Computed values

Compound & Symmetry & System & Functional & Remark & Result \\
\hline
4H-silicon carbide & - & silver-for-silicon substitution (AgSi), 4H polytype, hexagonal (h) Si site, charge -1, 2 unpaired electrons, no free-carrier scattering, averaged over directions & r2SCAN + T-matrix and Boltzmann transport & this method missed its lab check on dopants that give free carriers; the defect's scattering is probably a little low; leaves out scattering by the defect's spin or reorientation; may not be converged in the phonon mesh; rough, as it's largely extrapolated to long waves; rough, as its electronic state depends on the k-points; the force constants are rough; sensitive to a small gap between the defect's levels & lattice thermal conductivity κ$_L$ (300 K, 1e21 defects/cm³) 33.3 W m-1 K-1 \\
rutile tin dioxide & - & chlorine-for-oxygen substitution (ClO), charge +1, no free-carrier scattering, averaged over directions & PBEsol (partly with r2SCAN force constants) + T-matrix and Boltzmann transport & the same calculation in r2SCAN missed its lab check on dopants that give free carriers; the defect's scattering is probably a little low & lattice thermal conductivity at 300 K for a defect concentration of 1 × 10¹⁷ cm⁻³ 38.4 W m-1 K-1; κ$_L$ at 300 K with 1 × 10¹⁸ defects/cm³ 38.3 W m-1 K-1; lattice thermal conductivity κ$_l$ (300 K, 1e19 defects/cm³) 37.3 W m-1 K-1; phonon thermal conductivity at 300 K and a defect density of 1 × 10²⁰ cm⁻³ 31.2 W m-1 K-1; lattice thermal conductivity κ$_L$ (300 K, 1e21 defects/cm³) 16.8 W m-1 K-1 \\
B4 zinc oxide & - & silver-for-zinc substitution (AgZn), charge -1, no free-carrier scattering, 1e20 defects/cm³, averaged over directions & PBEsol (partly with r2SCAN force constants) + T-matrix and Boltzmann transport & the same calculation in r2SCAN missed its lab check on dopants that give free carriers; rough, as an atom is too loosely held to be harmonic & lattice thermal conductivity κ$_L$ at 300 K in the mass-only approximation for defect scattering 41.1 W m-1 K-1 \\
beta-gallium oxide & C2/m & phosphorus interstitial (P$_{\mathrm{i}}$), charge +5, no free-carrier scattering, averaged over directions & r2SCAN + T-matrix and Boltzmann transport & this method missed its lab check on dopants that give free carriers; the defect's scattering is probably a little low; rough, as a distortion around the defect is nearly unstable & lattice thermal conductivity at 300 K for a defect concentration of 1 × 10¹⁷ cm⁻³ 18.6 W m-1 K-1; κ$_L$ at 300 K with 1 × 10¹⁸ defects/cm³ 18.1 W m-1 K-1; lattice thermal conductivity κ$_l$ (300 K, 1e19 defects/cm³) 15.4 W m-1 K-1; phonon thermal conductivity at 300 K and a defect density of 1 × 10²⁰ cm⁻³ 8.44 W m-1 K-1; lattice thermal conductivity κ$_L$ (300 K, 1e21 defects/cm³) 3.18 W m-1 K-1 \\
wurtzite aluminum nitride & P6$_3$mc & tungsten-for-aluminum substitution (WAl), charge +2, 1 unpaired electron, no free-carrier scattering, 1e20 defects/cm³, averaged over directions & r2SCAN + T-matrix and Boltzmann transport & this method missed its lab check on dopants that give free carriers; the defect's scattering is probably a little low; leaves out scattering by the defect's spin or reorientation; the force constants are rough & lattice thermal conductivity (T = 300 K, boundary mean free path Λ$_b$ = 20 nm) 26.2 W m-1 K-1; lattice thermal conductivity (T = 300 K, boundary mean free path Λ$_b$ = 100 nm) 48.5 W m-1 K-1; lattice thermal conductivity (T = 300 K, boundary mean free path Λ$_b$ = 1000 nm) 65.8 W m-1 K-1 \\
cubic boron arsenide & - & sodium-for-boron substitution (NaB), charge -2, Na relaxed off the site, like an interstitial beside a vacancy, no free-carrier scattering, 1e20 defects/cm³ & r2SCAN + T-matrix and Boltzmann transport & this method missed its lab check on dopants that give free carriers & lattice thermal conductivity κ$_L$ at 300 K in the mass-only approximation for defect scattering 1070 W m-1 K-1; LTC at 300 K with the defect modelled solely by changes in interatomic force constants 97.9 W m-1 K-1 \\
alpha-gallium nitride & - & rhenium-for-gallium substitution (ReGa), charge +2, 2 unpaired electrons, no free-carrier scattering, 1e20 defects/cm³, averaged over directions & r2SCAN + T-matrix and Boltzmann transport & this method missed its lab check on dopants that give free carriers; the defect's scattering is probably a little low; leaves out scattering by the defect's spin or reorientation & LTC at 300 K with the defect modelled solely by changes in interatomic force constants 156 W m-1 K-1 \\
zinc-blende indium arsenide & F-43m & chromium-for-indium substitution (CrIn), charge +1, 2 unpaired electrons, no free-carrier scattering, 1e20 defects/cm³ & r2SCAN + T-matrix and Boltzmann transport & this method missed its lab check on dopants that give free carriers; the defect's scattering is probably a little low; leaves out scattering by the defect's spin or reorientation; the host's gap nearly or wholly closes in this functional & lattice thermal conductivity (T = 300 K, boundary mean free path Λ$_b$ = 20 nm) 2.77 W m-1 K-1; lattice thermal conductivity (T = 300 K, boundary mean free path Λ$_b$ = 100 nm) 5.58 W m-1 K-1; lattice thermal conductivity (T = 300 K, boundary mean free path Λ$_b$ = 1000 nm) 10.7 W m-1 K-1 \\
ZnInGaO$_4$ (indium gallium zinc oxide) & R3m & aluminum interstitial (Al$_{\mathrm{i}}$), ordered model, charge +3, no free-carrier scattering, 1e20 defects/cm³ & PBEsol (partly with r2SCAN force constants) + T-matrix and Boltzmann transport & the same calculation in r2SCAN missed its lab check on dopants that give free carriers; the defect's scattering is probably a little low; the real, disordered material conducts heat much less well & κ$_{lat}$ perpendicular to c at 300 K 15.4 W m-1 K-1; κ$_{ph}$(300 K) along c 11.4 W m-1 K-1 \\
diamond-cubic germanium & Fd-3m & substitutional tantalum impurity (TaGe), charge +1, Ta relaxed off the site, like an interstitial beside a vacancy, no free-carrier scattering & r2SCAN + T-matrix and Boltzmann transport & this method missed its lab check on dopants that give free carriers; rough, as it's largely extrapolated to long waves & lattice thermal conductivity κ$_L$ (300 K, 1e21 defects/cm³) 10.2 W m-1 K-1 \\
beta-silicon nitride & - & sodium interstitial (Na$_{\mathrm{i}}$), charge +1, no free-carrier scattering, 1e20 defects/cm³, averaged over directions & PBEsol (partly with r2SCAN force constants) + T-matrix and Boltzmann transport & the same calculation in r2SCAN missed its lab check on dopants that give free carriers; the defect's scattering is probably a little low; this method makes the pure crystal's conductivity far too high; rough, as an atom is too loosely held to be harmonic & lattice thermal conductivity (T = 300 K, boundary mean free path Λ$_b$ = 20 nm) 20.7 W m-1 K-1; lattice thermal conductivity (T = 300 K, boundary mean free path Λ$_b$ = 100 nm) 46.9 W m-1 K-1; lattice thermal conductivity (T = 300 K, boundary mean free path Λ$_b$ = 1000 nm) 88.3 W m-1 K-1 \\
c-boron nitride & - & zinc interstitial (Zn$_{\mathrm{i}}$), neutral & PBEsol (partly with r2SCAN force constants) + T-matrix and Boltzmann transport & the same calculation in r2SCAN missed its lab check; from a small supercell, whose images affect the defect strongly & lattice thermal conductivity at 300 K for a defect concentration of 1 × 10¹⁷ cm⁻³ 860 W m-1 K-1; κ$_L$ at 300 K with 1 × 10¹⁸ defects/cm³ 801 W m-1 K-1; lattice thermal conductivity κ$_l$ (300 K, 1e19 defects/cm³) 568 W m-1 K-1; phonon thermal conductivity at 300 K and a defect density of 1 × 10²⁰ cm⁻³ 218 W m-1 K-1 \\
cubic boron phosphide & - & nitrogen interstitial (N$_{\mathrm{i}}$), charge -1, no free-carrier scattering, 1e20 defects/cm³ & r2SCAN + T-matrix and Boltzmann transport & this method missed its lab check on dopants that give free carriers; may not be converged in the phonon mesh; rough, as an atom is too loosely held to be harmonic & lattice thermal conductivity (T = 300 K, boundary mean free path Λ$_b$ = 20 nm) 28.3 W m-1 K-1; lattice thermal conductivity (T = 300 K, boundary mean free path Λ$_b$ = 100 nm) 68.1 W m-1 K-1; lattice thermal conductivity (T = 300 K, boundary mean free path Λ$_b$ = 1000 nm) 140 W m-1 K-1 \\
cubic aluminum arsenide & - & boron-for-arsenic substitution (BAs), neutral, 2 unpaired electrons, 1e20 defects/cm³ & r2SCAN + T-matrix and Boltzmann transport & this method missed its lab check; leaves out scattering by the defect's spin or reorientation; rough, as its electronic state depends on the k-points; sensitive to a small gap between the defect's levels & lattice thermal conductivity (T = 300 K, boundary mean free path Λ$_b$ = 20 nm) 6.09 W m-1 K-1; lattice thermal conductivity (T = 300 K, boundary mean free path Λ$_b$ = 100 nm) 11.0 W m-1 K-1; lattice thermal conductivity (T = 300 K, boundary mean free path Λ$_b$ = 1000 nm) 15.7 W m-1 K-1 \\
α-alumina & - & carbon-for-oxygen substitution (CO), neutral, 2 unpaired electrons, 1e20 defects/cm³, averaged over directions & PBEsol (partly with r2SCAN force constants) + T-matrix and Boltzmann transport & the same calculation in r2SCAN missed its lab check; leaves out scattering by the defect's spin or reorientation & lattice thermal conductivity (T = 300 K, boundary mean free path Λ$_b$ = 20 nm) 11.9 W m-1 K-1; lattice thermal conductivity (T = 300 K, boundary mean free path Λ$_b$ = 100 nm) 19.7 W m-1 K-1; lattice thermal conductivity (T = 300 K, boundary mean free path Λ$_b$ = 1000 nm) 29.0 W m-1 K-1 \\
monoclinic HfO2 & P21/c & As on Hf's site, charge +1, no free-carrier scattering, 1e20 defects/cm³, averaged over directions & HSE06 (partly with r2SCAN force constants) + T-matrix and Boltzmann transport & the same calculation in r2SCAN missed its lab check on dopants that give free carriers; the defect's scattering is probably a little low; the host's anharmonic force constants fit less well than usual & lattice thermal conductivity (T = 300 K, boundary mean free path Λ$_b$ = 20 nm) 4.69 W m-1 K-1; lattice thermal conductivity (T = 300 K, boundary mean free path Λ$_b$ = 100 nm) 7.06 W m-1 K-1; lattice thermal conductivity (T = 300 K, boundary mean free path Λ$_b$ = 1000 nm) 9.78 W m-1 K-1 \\